## Ru(0001) surface reaction step RuCl4(s) + AlH3(s) → AlH3Cl(s) + RuCl3(s), with (s) denoting an adsorbed surface species
r2SCAN+rVV10//rev-vdW-DF2 results
remark: the same calculation in rev-vdW-DF2 missed its lab check; the saddle is only one stage's, and another may be higher; DFT didn't follow the whole path
activation barrier from the separately adsorbed reactants: 0.44 eV

## clean TiN(100) versus amorphous SiO2 with a surface OH density of 4.1 per nm², initial uptake of RuO4 with no inhibitor, precursor at 10 Pa
transition-state theory on r2SCAN+rVV10 (no better than guessing on published processes) results
remark: this method missed its lab check on sticking probabilities; first steps on ideal surfaces, not a film's selectivity; one patch of a glass that a learned potential made; the limits are for a further step that takes 1 s or no time; the slab has a lower form; this approach missed its lab check on selectivity; uptake on TiN(100) may be too high
lower limit of log10 of the uptake rate on TiN(100) over that on SiO2 (150 °C): 11.3
lower limit of log10 of the uptake rate on TiN(100) over that on SiO2 (250 °C): 10.0
lower limit of log10 of the uptake rate on TiN(100) over that on SiO2 (350 °C): 9.1
upper limit of log10 of the uptake rate on TiN(100) over that on SiO2 (150 °C): 23.4
upper limit of log10 of the uptake rate on TiN(100) over that on SiO2 (250 °C): 22.0
upper limit of log10 of the uptake rate on TiN(100) over that on SiO2 (350 °C): 21.1

## Sr–Sr pair (neutral atoms, isolated), lowest electronic state found, spin-unrestricted
scalar-relativistic r2SCAN results
remark: spin-contaminated, so the true ground state's may differ
net number of unpaired spins (0.3 Å apart): 0.00
net number of unpaired spins (1.2 Å apart): 0.00
net number of unpaired spins (1.3 Å apart): 0.00
net number of unpaired spins (1.4 Å apart): 0.00
net number of unpaired spins (3 Å apart): 0.00
net number of unpaired spins (3.25 Å apart): 0.00

## cubic diindium trioxide, Co_{In}, charge +1, spin 1/2, on the In site with 6 O at a mean 2.18 Å, about S6 symmetry, nucleus: In with 6 O at 2.12 to 2.27 Å, 3.3 Å from the atom with the most spin, mean of 6 alike
HSE06 results
remark: the isotropic part lacks core polarization
principal ¹¹⁵In hyperfine value (smallest in size): 24.8 MHz
principal ¹¹⁵In hyperfine value (middle in size): 25.2 MHz
principal ¹¹⁵In hyperfine value (largest in size): 29.5 MHz

## an O vacancy with added 2 H near the interface of amorphous HfO2 on amorphous In2O3, 5.4 Å into the amorphous HfO2 from interface 1
r²SCAN results
remark: one site in one model; shallow levels aren't counted; the passivant doesn't stay bonded at the defect; a nearby site is lower; a lower state of another sort isn't counted
stable charge across the gap of amorphous In2O3: 4 e

## OH-terminated m-HfO2(-111) (terminal OH: 2.3 nm⁻², bridging OH: 2.3 nm⁻²), surface O atom (bonded to 2 Hf, and to Si of the adsorbate; 0.5 Å below the adsorbate-free surface's top heavy atom) beside reacted Si2Cl6 (split into Cl5Si2 (on Hf and O) and Cl (on Hf)), coverage 0.76 per nm²
HSE06 ΔSCF on r2SCAN+rVV10 geometries results
remark: its lab check passed, but had no case like this; other products may be lower
core-level O 1s binding energy (from the vacuum level of the adsorbate-free surface, calibrated to one measured line): 536.26 eV
core-level O 1s binding-energy shift (relative to the substrate's own line): 1.07 eV

## α-Al2O3 (space group R-3c), interstitial Rh, net spin 0 μB at charge +3 and 1 μB at charge +2, in a metastable form at charge +2
r²SCAN results
mass-weighted displacement ΔQ between the charge states (+3/+2): 1.48 amu^½ Å
largest displacement of an atom between the charge states (+3/+2): 0.19 Å

## bare TiN(100), tricarbonyl(1,3-cyclohexadiene)ruthenium adsorbed on a full inhibitor layer of butanethiol (bound by BuSH → C4H9S* + ½ H2; 5.6 per nm²), less one molecule per cell,, 1.78 nm² cell
rev-vdW-DF2//r2SCAN+rVV10 results
remark: not checked against measurements; the reference layer relaxed to a lower form
molecular adsorption energy (negative if bound): -0.44 eV

## reaction [In(H2O)6]³⁺ + C7H5O2⁻ ⇌ [In(C7H5O2)(H2O)5]²⁺ + H2O in aqueous solution, ligand, in any protonation state: benzoate
ωB97M-V/SMD//B3LYP-D4 with no outer waters results
remark: this method missed its lab check; the method's mean absolute error on like measurements is 8.1 log units
log10 of the binding constant at 25 °C: 12.0
standard Gibbs energy of reaction at 25 °C: -68.5 kJ/mol

## CF3C(O)O on Rh(111)
RPBE//rev-vdW-DF2 results
remark: the same calculation in rev-vdW-DF2 missed its lab check
formation energy (against H2O(g), CH4(g), HF(g) and H2(g)): 5.17 eV

## gas-phase reaction between MoO2Cl2 and HCl yielding the addition product MoO(OH)Cl3
r2SCAN-D4//ωB97X-D3(BJ) results
remark: not checked against measurements; part of the path wasn't followed, so the barrier may be higher
activation enthalpy at 298 K (from separated reactants, singlet path): 44.5 kJ/mol

## isolated neutral Cr–Sr atom pair, lowest electronic state found, classical scattering by the repulsive part of the potential, by centre-of-mass energy
scalar-relativistic MP2 results
remark: not checked against measurements; less sure, as one determinant describes the pair poorly; far from CCSD(T), as second order isn't enough
momentum-transfer cross section (at 100 eV): 3.86 Å²
momentum-transfer cross section (at 300 eV): 2.42 Å²
momentum-transfer cross section (at 1000 eV): 1.31 Å²
momentum-transfer cross section (at 3000 eV): 0.651 Å²

## (312) twin boundary in C11b-structured WSi2
RPBE results
remark: not checked against measurements
work of separation: 2.40 J/m²

## N sitting interstitially at the (131) twin boundary in TiSi2 (C54 structure), most stable site, one solute atom per 0.73 nm², with a the shortest axis and c the longest
r²SCAN results
shortest N-Si distance from the solute: 1.81 Å
shortest N-Ti distance from the solute: 2.04 Å
Bader charge of the N solute: -2.32 e
Voronoi volume of the N solute: 8.6 Å³

## low quartz (silicon(IV) oxide), F_{O}–As_{Si} complex, charge +1, spin 1/2, about C1 symmetry, nucleus: O with 2 Si at 1.64 Å, 2.59 Å from the atom with the most spin
DD-PBE0 on HSE06 geometries results
remark: this charge is never the stable one
isotropic ¹⁷O hyperfine coupling a: -87.6 MHz
axial ¹⁷O hyperfine coupling b (A∥ = a + 2b): -17.2 MHz
net spin on the atom (in its Voronoi cell): 0.110 electrons

## reaction Ta(N(CH3)2)* → Ta(CH3NCH2)* + H* on Si-terminated TaSi2(10-12)
harmonic transition-state theory on optB88-vdW//rev-vdW-DF2 results
remark: the same calculation in rev-vdW-DF2 missed its lab check on barriers; the barrier may be too low, as DFT didn't follow the whole path
log10 of the forward rate constant in s⁻¹ (200 °C): 2.4
log10 of the forward rate constant in s⁻¹ (300 °C): 4.2
log10 of the forward rate constant in s⁻¹ (400 °C): 5.4
log10 of the backward rate constant in s⁻¹ (300 °C, per site at unit coverages): 5.7

## fluorinated (-111) surface of monoclinic ZrO2 with 18.0 F atoms per nm², ligand transfer F* + SiCl4 → Cl* + SiFCl3, which hands Cl to a top Zr atom (originally bonded to 5 F and 3 O), 1.33 nm² cell
transition-state theory on HSE06-D3(BJ)//r2SCAN+rVV10 results
remark: r2SCAN+rVV10 missed its lab check on barriers; a higher saddle may lie on the way; the starting site has a lower form; the surface is metastable, as it has a lower form
log10 of the rate of crossing the barrier in s⁻¹ (from the gas at 1 Torr, per free site, 150 °C): -5.0
log10 of the rate of crossing the barrier in s⁻¹ (from the gas at 1 Torr, per free site, 250 °C): -3.9
log10 of the rate of crossing the barrier in s⁻¹ (from the gas at 1 Torr, per free site, 350 °C): -3.2
log10 of the rate constant of crossing the barrier in s⁻¹ (from the adsorbed state, 150 °C): -0.4
log10 of the rate constant of crossing the barrier in s⁻¹ (from the adsorbed state, 250 °C): 1.8
log10 of the rate constant of crossing the barrier in s⁻¹ (from the adsorbed state, 350 °C): 3.3

## isolated neutral H–Se atom pair, lowest electronic state found, head-on collision, by centre-of-mass energy
scalar-relativistic CCSD(T) results
remark: not checked against measurements
distance of closest approach (at 1 eV): 1.036 Å
distance of closest approach (at 3 eV): 0.978 Å
distance of closest approach (at 10 eV): 0.853 Å
distance of closest approach (at 30 eV): 0.682 Å
distance of closest approach (at 100 eV): 0.462 Å
distance of closest approach (at 300 eV): 0.2947 Å

## gaseous ScO(OH), name: hydroxooxoscandium
ωB97X-D3(BJ) results
zero-point energy: 0.416 eV

## a-InGaZnO4, O atom (bonded to 1 In, 2 Ga and 1 Zn; 2.61 Å from the defect) at interstitial H (charge -1; as H on metal; nearest metals Zn at 1.7 Å, In at 1.9 Å, Zn at 2.4 Å, In at 3.1 Å and Ga at 3.5 Å)
HSE06 on r2SCAN geometries results
remark: such values missed their lab check; a learned potential made the glass; usually not the lowest form at this charge; the sign means little, as η is near 1
quadrupole coupling C_Q of ¹⁷O: -2.50 MHz

## As2Se3 (space group C2/m), Sn on Se's site, on the 4i site with 3 As neighbours at a mean 2.64 Å, with the pure elements as reservoirs
rev-vdW-DF2 with HSE06 band edges results
remark: not checked against measurements
formation energy with Fermi level in mid gap: 1.12 eV
most stable charge with Fermi level in mid gap: 0.00 e

## gas-phase dissociative ionization e⁻ + CHCl=CHCl → CHCl⁺ + CHCl + 2 e⁻, parent molecule: (Z)-1,2-dichloroethylene
B2GP-PLYP-D3(BJ)//ωB97X-D3(BJ) results
remark: this method's mean absolute error is over its lab check's limit; a ground state's spin is unsure
thermochemical threshold energy at 0 K: 15.71 eV

## an adlayer of CH3O on Si-terminated HfSi(210) (axes b < c < a), 1.07 nm² cell
rev-vdW-DF2 results
remark: not checked against measurements; the surface itself rearranges; may be far too high, as forms that rebuild the surface were set aside
mean formation energy per adsorbate (15.0 per nm², against CH4(g), H2O(g) and H2(g)): 1.14 eV

## aqueous cleavage of the B-O bond of [B(OH)F2-OSiH3]⁻ (a cluster model of borosilicate glass) by HF with H3O⁺, 3 further explicit waters, etchant at 1 mol/L, its parts already together, dissociative path
ωB97M-V/SMD//B3LYP-D4 results
remark: this method missed its lab check
gas-phase electronic part of the Gibbs energy barrier at 25 °C: 36.3 kJ/mol
continuum solvation part of the Gibbs energy barrier at 25 °C: 13.6 kJ/mol
zero-point part of the Gibbs energy barrier at 25 °C: -4.1 kJ/mol
thermal enthalpy part of the Gibbs energy barrier at 25 °C: 3.3 kJ/mol
entropic (-TΔS) part of the Gibbs energy barrier at 25 °C: -7.1 kJ/mol

## pristine (111) facet of Cu, ordered monolayer of the amine C4H11N (R-NH2 → RNH2*, R = butyl), 5.21 molecules per nm², 2 per cell
optB88-vdW on rev-vdW-DF2 geometries results
remark: not checked against measurements; noisy by about 0.05 eV
work function of the uncoated surface: 5.08 eV

## gaseous SiF3(StBu), name: (tert-butanethiolato)trifluorosilane
ωB97M-V without VV10//ωB97X-D3(BJ) results
dipole moment: 3.25 D

## amorphous In-Ga-Zn oxide (In:Ga:Zn = 1:2:1), O atom (neighbours Ga at 1.86 Å (which has 4 O), Zn at 1.95 Å (3 O), In at 2.10 Å (5 O); 2.91 Å from the defect) at an O vacancy (charge +1; the missing O was bonded to 2 Ga and 1 Zn; nearest metals Ga at 1.9 Å, Zn at 1.9 Å, Ga at 1.9 Å, Ga at 3.1 Å and Ga at 3.3 Å)
r²SCAN results
remark: a learned potential made the glass; the structure isn't a minimum in HSE06; this form is never the stable one in HSE06
net s spin on the atom (in its PAW sphere): 0.002 electrons
net p spin on the atom (in its PAW sphere): 0.031 electrons

## gallium mononitride (GaN), Li_{Ga}, charge +1, spin 3/2, about Cs symmetry, nucleus: Ga with 4 N at 1.93 to 1.95 Å, 1.95 Å from the atom with the most spin
r2SCAN on HSE06 geometries results
remark: a lower, rearranged state exists; the ground state is unsure; the isotropic part lacks core polarization; in a test radical the isotropic part was over 25% off the all-electron value
isotropic ⁶⁹Ga hyperfine coupling a: -33.1 MHz
axial ⁶⁹Ga hyperfine coupling b (A∥ = a + 2b): 0.45 MHz

## one Bi atom on free-standing monolayer 1H-TaS2 with O in place of one S of the upper face
r2SCAN+rVV10 on rev-vdW-DF2 geometries results
remark: this method missed its lab check; noisy, as this method makes the sheet falsely magnetic; a site away from the opening is lower
binding energy (at its deepest site, against the free atom, positive if bound): 1.75 eV
energy relative to an adatom on the pristine sheet (at its deepest site): -0.12 eV

## w-Al0.75Sc0.25N:(Ca,O) with Ca substituting 2.08% of cations and O substituting 2.08% of anions, stress-free, one quasi-random Al35Sc12CaN47O cell, single domain
r2SCAN+rVV10 results
clamped-ion piezoelectric constant e33: -0.48 C/m²
internal-strain part of the piezoelectric constant e33: 2.78 C/m²
clamped-ion elastic constant C33: 380 GPa

## borophosphosilicate glass with three B and two P to 14 Si (modelled as Si28B6P4O75), reaction Si-O + NH3 → Si-NH2 + H-O of one molecule with one Si-O bond, at one 1.66 Å bond picked for a low transition state, with the attacked Si bonded to 4 O, and the leaving O to 1 P and 1 Si at an angle of 123° to the bond, in the product
r2SCAN+rVV10 results
remark: the glass is a bond-switching model; other bonds change too
Bader charge of the attacked Si: 3.22 e
Bader charge of the leaving O: -1.45 e
Bader charge of the molecule's N: -1.67 e
Bader charge of the transferred H: 0.68 e

## Ga-doped wurtzite Al0.75Sc0.25N with Ga on 33.3% of cation sites, stress-free, one quasi-random Al20Ga16Sc12N48 cell
r2SCAN+rVV10 results
volume per cation site: 23.14 Å³
c/a ratio: 1.574
mean internal parameter u: 0.3866